At the TM level, BCo₂HfSi (I4mm, No. 107) shows a mean density of states in a window of roughly ±0.4 eV centred on EF of 0.467 states/eV per atom.
According to HISS, Ta2Nb4C3N3 (P-3m1) has a mean density of states in a window of roughly ±0.4 eV centred on EF of 0.233 states/eV per atom.
At the HSEsol level, Ga₃InLa₂Ni₄ (P-4m2, No. 115) shows a mean density of states in a window of roughly ±0.4 eV centred on EF of 0.565 states/eV per atom.
According to GGA-PBEsol, the neutral point defect V_Ti in GaRu₃Ti₂ (P4/mmm, No. 123) (24-atom cell) has a mean density of states in a window of roughly ±0.4 eV centred on EF of 0.675 states/eV per atom.
At the r²SCAN level, In₄Ni (R-3m, No. 166) shows a mean density of states in a window of roughly ±0.4 eV centred on EF of 0.451 states/eV per atom.
According to HISS, layered perovskite Sr2RuO4 (I4/mmm) has a mean density of states in a window of roughly ±0.4 eV centred on EF of 0.300 states/eV per atom.
At the AM05 level, Co₂GeNi₂Si₃ (Pm, No. 6) shows a mean density of states in a window of roughly ±0.4 eV centred on EF of 0.359 states/eV per atom.
According to r²SCAN, Cr substituting for W in delta-WN (P-6m2) (1 in 18) has a mean density of states in a window of roughly ±0.4 eV centred on EF of 0.480 states/eV per atom and a spin polarization P close to the Fermi level of 0.58 %.
According to mBEEF, A15 trivanadium silicide has a mean density of states in a window of roughly ±0.4 eV centred on EF of 1.216 states/eV per atom.
According to GGA-PBEsol, the neutral point defect Zn_Ni in Ni₄ScZn (F-43m, No. 216) (24-atom cell) has a mean density of states in a window of roughly ±0.4 eV centred on EF of 0.699 states/eV per atom.
At the r²SCAN level, a neutral Mo-on-Si antisite (next to 6 Co, 1 Mo and 6 Si) in MoCo3Si4 (R3) (32-atom cell) shows a mean density of states in a window of roughly ±0.4 eV centred on EF of 0.680 states/eV per atom.
At the LDA level, CTaW (P-3m1, No. 164) shows a mean density of states in a window of roughly ±0.4 eV centred on EF of 0.351 states/eV per atom.
According to LDA, In substituting for Ga (site 4 of 5) in Ga5Al3N5P3 (P3m1) (1 in 15) has a mean density of states in a window of roughly ±0.4 eV centred on EF of 0.077 states/eV per atom.
According to revTPSS, CNbTi (R3m, No. 160) has a mean density of states in a window of roughly ±0.4 eV centred on EF of 0.730 states/eV per atom.
At the r²SCAN level, AlMn₃Nb₂ (P6₃/mmc, No. 194) shows a mean density of states in a window of roughly ±0.4 eV centred on EF of 0.961 states/eV per atom, a spin polarization P close to the Fermi level of -6.65 %, a G_Hill of 73.42 GPa, an isotropic Young's modulus in the Voigt–Reuss–Hill (VRH) scheme of 180.6 GPa, an elastic constant C11 of 216.0 GPa and an elastic constant C12 of 15.07 GPa.
According to r²SCAN, Si substituting for Cr (14-fold site) in Cr (Pm-3n) (1 in 32) has a mean density of states in a window of roughly ±0.4 eV centred on EF of 0.730 states/eV per atom.
According to r²SCAN, BiNbTi₆ (Amm2, No. 38) has a mean density of states in a window of roughly ±0.4 eV centred on EF of 1.128 states/eV per atom, a G_Hill of 38.57 GPa, an isotropic Young's modulus in the Voigt–Reuss–Hill (VRH) scheme of 104.0 GPa, a Voigt-Reuss-Hill Poisson ratio ν_VRH of 0.349, a longitudinal sound velocity vl (polycrystalline) of 4.955 km/s and an isotropic aggregate VS of 2.388 km/s.
At the GGA-PBEsol level, the neutral point defect V_Rh in CaNRh (P4₂/mmc, No. 131) (24-atom cell) shows a mean density of states in a window of roughly ±0.4 eV centred on EF of 0.525 states/eV per atom.
At the r²SCAN level, B₆HfSc₂ (P6/mmm, No. 191) shows a mean density of states in a window of roughly ±0.4 eV centred on EF of 0.232 states/eV per atom.
At the HSE06+D3(BJ) level, the neutral point defect V_Se (site 2 of 3) in Mo₂S₃Se₃Ta (Cm, No. 8) (27-atom cell) shows a mean density of states in a window of roughly ±0.4 eV centred on EF of 0.269 states/eV per atom.
According to GGA-PBEsol, CaInZn (P31m, No. 157) has a mean density of states in a window of roughly ±0.4 eV centred on EF of 0.587 states/eV per atom.
At the SG4 level, Al₂Cu₃Ti₅ (P3m1, No. 156) shows a mean density of states in a window of roughly ±0.4 eV centred on EF of 0.858 states/eV per atom.
According to r²SCAN, Fe₂Ni₂Pt (P4mm, No. 99) has a mean density of states in a window of roughly ±0.4 eV centred on EF of 0.784 states/eV per atom, a spin polarization P close to the Fermi level of -56.76 % and a maximum site-projected spin moment of 3.205 μ_B.
According to GGA-PBEsol, the point defect Zr_Al in AlC₃Ta₄ (P6₃/mmc, No. 194) (12.5% Zr) has a mean density of states in a window of roughly ±0.4 eV centred on EF of 0.319 states/eV per atom.
At the r²SCAN+D3(BJ) level, Br substituting for Te (next to 3 Ta) in HfTaS2Te2 (P3m1) (12.5% Br) shows a mean density of states in a window of roughly ±0.4 eV centred on EF of 0.391 states/eV per atom.
According to LDA, F₁₂Hg₂MnTc (C2/m, No. 12) has a mean density of states in a window of roughly ±0.4 eV centred on EF of 0.543 states/eV per atom, a spin polarization P close to the Fermi level of -5.00 % and a maximum site-projected spin moment of 2.628 μ_B.
According to GGA-PBEsol, vanadium substituting for Ti (next to 3 Al, 12 Mn and 1 Ti) in AlMn₈Ti₃ (P3m1, No. 156) (1 in 9) has a mean density of states in a window of roughly ±0.4 eV centred on EF of 1.148 states/eV per atom.
According to vdW-DF-cx, HfSiW (Pnma, No. 62) has a mean density of states in a window of roughly ±0.4 eV centred on EF of 0.398 states/eV per atom.
According to rev-vdW-DF2, fluorite-type PtSn2 (Fm-3m) has a mean density of states in a window of roughly ±0.4 eV centred on EF of 0.376 states/eV per atom.
According to r²SCAN, FeIn₅La (P4/mmm, No. 123) (remark: not the ground state) has a mean density of states in a window of roughly ±0.4 eV centred on EF of 0.506 states/eV per atom, a spin polarization P close to the Fermi level of -19.88 % and a maximum site-projected spin moment of 2.298 μ_B.
At the HSE06 level, AsRu₅Ta₂ (Pbam, No. 55) shows a mean density of states in a window of roughly ±0.4 eV centred on EF of 0.287 states/eV per atom.
According to r²SCAN, the neutral point defect V_Ba (site 1 of 2) in Ba₃Cr₂O₉Zr (P-3m1, No. 164) (30-atom cell) has a mean density of states in a window of roughly ±0.4 eV centred on EF of 0.375 states/eV per atom, a spin polarization P close to the Fermi level of 99.51 %, a total spin magnetic moment of the cell of 6 μ_B and a maximum site-projected spin moment of 1.626 μ_B.